Simulation summary

formula & space group & case & functional & remark & result & experiment \\
\hline
Pd3Ag/Rh(111) at +2% strain, 180 °C & - & - & RPBE & - & lowest exchange energy with the second layer 0.78 eV; CO adsorption energy -1.26 eV & - \\
Hf2Ge3Sb & Cmcm, No. 63 & (001) surface plane & PET-MAD, on structures that it relaxed and DFT didn't & on (001), nearest to Hf & barrier to splitting adsorbed H2 by a learned potential, which relaxed the structures 0.39 eV; transition-state energy for splitting H2 by a learned potential, which relaxed the structures -0.01 eV; energy of H2's fragments side by side by a learned potential, which relaxed the structures -1.13 eV & - \\
beryllium-doped BP with a dopant concentration of 10^18.1 cm⁻³, annealed at 700 °C after growth at 1100 °C, an anion share of 0.58 and a hydrogen partial pressure of 10^−1 bar & - & - & VASP (PBEsol with hybrid band edges) & - & log10 of the holes per cm³ 17.87; acceptor level 0.0792 eV; log10 of the solubility per cm³ 18.81; supersaturation -0.362 eV & - \\
LaAsSe & P4/nmm, No. 129 & - & r2SCAN+rVV10 & - & formation energy -1.76 eV per atom & - \\
+1.5%-strained Al20Ga26In2N48 containing O as an impurity & - & - & VASP (PBEsol, Makov-Payne) & - & (+/−) depth -0.646 eV; optical ionisation energy 0.177 eV & - \\
Sr2CaTeO6 & C2/m, No. 12 & - & r2SCAN & - & magnetic moment 0.00 μB per atom & - \\
junction with 1 atomic layers of ZnS sandwiched between Rh and Ge(110) & - & - & our DFT code (r2SCAN) & - & electron barrier 0.847 eV & - \\
HfMoO2(PO4)2 & P4/n, No. 85 & - & r2SCAN & - & magnetic moment 0.00 μB per atom & - \\
Pb2HgF6 & Immm, No. 71 & element: F, temperature: 800, vacancies: 0 & PET-MAD, by classical dynamics & - & log10 of F's tracer diffusion coefficient (or its upper limit) at 800 K in the perfect crystal, in dynamics under a universal potential -4.76 cm²/s; log10 of F's ionic conductivity (or its upper limit) at 800 K in the perfect crystal, in dynamics under a universal potential 0.46 S/cm; activation energy of F's diffusion in the perfect crystal, in dynamics under a universal potential 0.26 eV & - \\
LiSbF6 & R-3 & - & r2SCAN & - & density 3.96 g/cm³; energy above competing phases -151 meV/atom; cohesive energy 3.92 eV/atom & - \\
rhombohedral SmAlO3 & - & - & r2SCAN & - & density 7.20 g/cm³; energy above competing phases -37 meV/atom & SmAlO3 (perovskite, Pnma): density = 7.18 g/cm³ \\
LiPt & Pm-3m & - & PBE & - & formation energy -0.48 eV per atom & - \\